Computed values

HISS run on Ni₂In₃ (space group P3̄m1, no. 164) finished: mean density of states in a window of roughly ±0.2 eV centred on E_F = 0.243 states/eV per atom
r2SCAN run on UPt (space group R3̄m, no. 166) finished: mean density of states in a window of roughly ±0.2 eV centred on E_F = 1.387 states/eV per atom, mean Fermi velocity ⟨v_F⟩ = 3.376 10⁵ m/s, spin polarization near the Fermi level = 16.97 %, highest spin magnetic moment among all atomic sites = 1.618 μB
PBEsol run on VCrIrSi (space group F-43m), (110) surface, 4.1 Å film (remark: doubtful) finished: mean density of states in a window of roughly ±0.2 eV centred on E_F = 0.780 states/eV per atom, spin polarization near the Fermi level = -29.34 %, highest spin magnetic moment among all atomic sites = 2.094 μB
v2-sregTM run on Ti₂Nb₂C₃ (space group C2/m, no. 12) finished: mean density of states in a window of roughly ±0.2 eV centred on E_F = 0.382 states/eV per atom
HSE12 run on SrIrBN (space group P4/nmm, no. 129), (1 0 0) slab, t_film = 16.9 Å finished: mean density of states in a window of roughly ±0.2 eV centred on E_F = 0.201 states/eV per atom
r2SCAN run on YSc2ZrSb2 (space group I4mm), (100) surface, 4.2 Å film finished: mean density of states in a window of roughly ±0.2 eV centred on E_F = 1.661 states/eV per atom
PBEsol run on InBP₂ (space group R3m, no. 160) finished: mean density of states in a window of roughly ±0.2 eV centred on E_F = 0.124 states/eV per atom, shear modulus (VRH average) = 39.60 GPa, Hill-averaged Young's modulus = 102.9 GPa, second-order elastic constant C11 = 122.1 GPa, second-order elastic constant C12 = 49.72 GPa, second-order elastic constant C13 = 54.60 GPa
HSE06 run on La₂RhSe (space group R3̄m, no. 166) finished: mean density of states in a window of roughly ±0.2 eV centred on E_F = 0.548 states/eV per atom, mean Fermi velocity ⟨v_F⟩ = 4.743 10⁵ m/s
r²SCAN+SOC run on Ca₄AuSnN₂ (space group Amm2, no. 38), (0 1 0) slab, t_film = 5.2 Å finished: mean density of states in a window of roughly ±0.2 eV centred on E_F = 0.321 states/eV per atom
PBEsol run on Mg₄AgGa₅ (space group P4/mmm, no. 123), (1 1 0) slab, t_film = 6.3 Å finished: mean density of states in a window of roughly ±0.2 eV centred on E_F = 0.449 states/eV per atom
HSE06 run on LaRhSiN (space group P4/nmm, no. 129), (1 0 0) slab, t_film = 5.9 Å finished: mean density of states in a window of roughly ±0.2 eV centred on E_F = 0.477 states/eV per atom
PBEsol run on SrMg₂PtGe (space group I4mm, no. 107), (1 0 0) slab, t_film = 6.6 Å finished: mean density of states in a window of roughly ±0.2 eV centred on E_F = 0.557 states/eV per atom
optB86b-vdW run on Ta4Ir (space group I4/m) finished: mean density of states in a window of roughly ±0.2 eV centred on E_F = 0.602 states/eV per atom
PBEsol run on SrCuGaSi₂ (space group I4̄m2, no. 119), (1 0 0) slab, t_film = 4.3 Å (remark: doubtful) finished: mean density of states in a window of roughly ±0.2 eV centred on E_F = 0.635 states/eV per atom
PBEsol run on FePt₈, (100)-oriented slab, t_film ≈ 8 Å, surface ∥ parent {110}_cubic, outermost Pt → Ag finished: mean density of states in a window of roughly ±0.2 eV centred on E_F = 0.659 states/eV per atom, spin polarization near the Fermi level = -20.43 %, highest spin magnetic moment among all atomic sites = 3.236 μB
PBEsol run on CoCu (space group R3̄m, no. 166), (101̄1) slab, t_film = 4.3 Å finished: mean density of states in a window of roughly ±0.2 eV centred on E_F = 0.957 states/eV per atom, spin polarization near the Fermi level = -64.21 %, highest spin magnetic moment among all atomic sites = 1.743 μB
r2SCAN run on NiCu₃ (space group P6̄m2, no. 187) finished: mean density of states in a window of roughly ±0.2 eV centred on E_F = 0.467 states/eV per atom, mean Fermi velocity ⟨v_F⟩ = 6.090 10⁵ m/s, spin polarization near the Fermi level = -23.20 %, highest spin magnetic moment among all atomic sites = 0.372 μB
r2SCAN run on MgSc₂Ir, (110)-oriented slab, with a thickness of about 9 Å, orientation given in the ordered crystal's own axes finished: mean density of states in a window of roughly ±0.2 eV centred on E_F = 0.723 states/eV per atom
HSEsol run on Ti₃VCN₃ (space group R3m, no. 160), (112̄0) slab, t_film = 4.4 Å finished: mean density of states in a window of roughly ±0.2 eV centred on E_F = 0.342 states/eV per atom
HSE06 run on ScPt2Zn (space group I-4m2), (100) surface, 7.6 Å film finished: mean density of states in a window of roughly ±0.2 eV centred on E_F = 0.375 states/eV per atom
r²SCAN-L run on CaNi4Sb2 (space group I4/mcm), (101) surface, 13.5 Å film finished: mean density of states in a window of roughly ±0.2 eV centred on E_F = 0.739 states/eV per atom
PBEsol run on Ba₂SrAg (space group Pnma, no. 62), (1 0 0) slab, t_film = 8.5 Å finished: mean density of states in a window of roughly ±0.2 eV centred on E_F = 1.215 states/eV per atom
PBEsol run on Y₂RhGa₃, (101̄0)-oriented slab, approximately 14 Å thick, indexed in the ordered unit cell, with In on the outermost Ga sites finished: mean density of states in a window of roughly ±0.2 eV centred on E_F = 0.478 states/eV per atom
MS-PBEl run on SnTe3 (space group P4/nmm), (110) surface, 9.3 Å film finished: mean density of states in a window of roughly ±0.2 eV centred on E_F = 0.332 states/eV per atom
PBEsol run on V₃Au₂ (space group I4/mmm, no. 139), (1 1 0) slab, t_film = 6.5 Å finished: mean density of states in a window of roughly ±0.2 eV centred on E_F = 0.777 states/eV per atom
PBEsol run on Ba₂Pd₆GaAl (space group R3̄, no. 148), (112̄0) slab, t_film = 10.0 Å finished: mean density of states in a window of roughly ±0.2 eV centred on E_F = 0.422 states/eV per atom
r2SCAN run on PdAu₂Sn₆, (100)-oriented slab, approximately 10 Å thick, indexed in the ordered unit cell, with Pb on the outermost Sn sites (remark: doubtful) finished: mean density of states in a window of roughly ±0.2 eV centred on E_F = 0.461 states/eV per atom
r2SCAN run on YbZnPb, (101̄0)-oriented slab, t ≈ 8 Å, outermost Zn atoms replaced with Li (remark: doubtful) finished: mean density of states in a window of roughly ±0.2 eV centred on E_F = 0.625 states/eV per atom
PBEsol run on HfMn₄As₂ (space group P4₂/mnm, no. 136), (1 0 0) slab, t_film = 3.5 Å (remark: doubtful) finished: mean density of states in a window of roughly ±0.2 eV centred on E_F = 0.717 states/eV per atom, spin polarization near the Fermi level = -5.10 %, highest spin magnetic moment among all atomic sites = 3.445 μB
r²SCAN+D3(BJ) run on ZrSnSe4 (space group C2/m) finished: mean density of states in a window of roughly ±0.2 eV centred on E_F = 0.170 states/eV per atom
PBEsol run on SrLa₅Ag₆ (space group Cmmm, no. 65), (1 0 0) slab, t_film = 8.0 Å finished: mean density of states in a window of roughly ±0.2 eV centred on E_F = 1.042 states/eV per atom
SG4 run on Mg₃Zn₂In, (110)-oriented slab, approximately 9 Å thick, indexed in the ordered unit cell, with Li on the outermost Mg sites finished: mean density of states in a window of roughly ±0.2 eV centred on E_F = 0.355 states/eV per atom